First-principles data

DFT (PBEsol) gives neutral antisite Mn on the Nb sublattice (site 4 of 5) in Nb14WMn (P4/mmm) (periodic cell with 32 atoms) a D(E) averaged from about 0.4 eV below to about 0.4 eV above EF of 1.137 states/eV per atom.
BLYP gives Ta2WV3C6 (C2/m) a D(E) averaged from about 0.4 eV below to about 0.4 eV above EF of 0.492 states/eV per atom.
DFT (r2SCAN) predicts that a Ge-on-Sb substitution in MgPt7Sb2P2 (C2/m) (1 out of 8) has a D(E) averaged from about 0.4 eV below to about 0.4 eV above EF of 0.373 states/eV per atom.
DFT (PBEsol) gives Hf6PtAl2 (P-62m) a D(E) averaged from about 0.4 eV below to about 0.4 eV above EF of 0.844 states/eV per atom.
DFT (PBEsol) gives a Pb-on-In substitution (6-fold site) in Pt2In3 (P-3m1) (1 out of 18) a D(E) averaged from about 0.4 eV below to about 0.4 eV above EF of 0.277 states/eV per atom.
MS0 gives Ti2FeIr (P4/mmm) a D(E) averaged from about 0.4 eV below to about 0.4 eV above EF of 0.597 states/eV per atom, a near-EF spin polarization of 32.31 % and a largest atomic spin magnetic moment of 1.287 μ_B.
hybrid DFT (HSE06) predicts that a Mo-on-Al substitution (next to 8 Al and 4 Ti) in r-TiAl2 (1 out of 16) has a D(E) averaged from about 0.4 eV below to about 0.4 eV above EF of 0.362 states/eV per atom.
DFT (PBEsol) predicts that Ti5Ga3 (I4/mcm) has a D(E) averaged from about 0.4 eV below to about 0.4 eV above EF of 1.054 states/eV per atom, a near-EF spin polarization of -6.53 % and a largest atomic spin magnetic moment of 0.372 μ_B.
r2SCAN+D4 gives an Ag-on-Cu substitution (site 3 of 3) in Sr5Cu3 (Fmmm) (1 out of 12) a D(E) averaged from about 0.4 eV below to about 0.4 eV above EF of 0.667 states/eV per atom.
HISS gives TiNbGa6 (P4/mmm) a D(E) averaged from about 0.4 eV below to about 0.4 eV above EF of 0.182 states/eV per atom.
HSE06+D3(BJ) gives a P-on-Se substitution (site 6 of 7) in Hf3Zr2Se7Te3 (P3m1) (1 out of 21) a D(E) averaged from about 0.4 eV below to about 0.4 eV above EF of 0.112 states/eV per atom.
r2SCAN+D3(BJ) predicts that Sc3GaO (Pm-3m) has a D(E) averaged from about 0.4 eV below to about 0.4 eV above EF of 0.629 states/eV per atom.
DFT (r2SCAN) gives a neutral Ga monovacancy (next to 3 Ru and 6 Sc) in ScRuGa (P-62m) (periodic cell with 27 atoms) a D(E) averaged from about 0.4 eV below to about 0.4 eV above EF of 0.504 states/eV per atom.
r2SCAN+SOC predicts that Ta2Nb2Mn (I4/mmm) has a D(E) averaged from about 0.4 eV below to about 0.4 eV above EF of 0.835 states/eV per atom.
GAM predicts that HgSbP (P3m1) has a D(E) averaged from about 0.4 eV below to about 0.4 eV above EF of 0.293 states/eV per atom.
r2SCAN+D3(BJ) gives In7AsSb6 (R3m) a D(E) averaged from about 0.4 eV below to about 0.4 eV above EF of 0.060 states/eV per atom.